1. SiO2(101) (α-cristobalite) with 4.9 F nm⁻², ligand transfer F* + Hhfac → hfac* + HF, which hands hfac to a top Si atom (originally bonded to 3 O and 1 F), in-plane supercell area: 1.63 nm2: r²SCAN+rVV10 difference in zero-point energy between the transition state and the adsorbed state (TS minus adsorbed) -0.08 eV, zero-point contribution to the energy of the transition state above the separated reactants -0.06 eV, change in zero-point energy on adsorption, before reaction 0.02 eV, ΔE_ZPE for the reaction, from isolated reactants to isolated products -0.10 eV
2. otherwise Cl-terminated Si(001)-(2×1), reaction SnH4(g) → SnH3* + H* (dissociative adsorption) at the two atoms of one dimer (bare Si and bare Si), computational cell spanning 2.36 nm^2: r²SCAN+rVV10 vibrational zero-point contribution to the energy barrier from the adsorbed state 0.00 eV, zero-point correction to E_TS − E(separated reactants) 0.04 eV, ΔZPE_ads (pre-reaction state) 0.04 eV, zero-point correction to the reaction energy (from the separated reactants to the product) 0.08 eV
3. Si0.5Ge0.5(100)-(2×1) with its dimer atoms each bearing one H, etch step (*Ge)(*GeH)(*Si)SiH + H2O(g) + H2O(g) → (*Ge)(*GeH)(*Si)Si(OH) + H2(g) + H2O(g) (H2O replacing H, with a second H2O as the proton's relay), 1.22 nm² cell, Si site starting with bonds of 1.49 Å to H, 2.36 Å to another Si, and 2.40 and 2.45 Å to Ge: r²SCAN+rVV10 (remark: one random arrangement of the alloy) difference in zero-point energy between the transition state and the adsorbed state (TS minus adsorbed) -0.06 eV, zero-point contribution to the energy of the transition state above the separated reactants 0.08 eV, ZPE correction to ΔE_coads of both molecules before reaction 0.14 eV, ΔE_ZPE for the reaction, from isolated reactants to isolated products -0.14 eV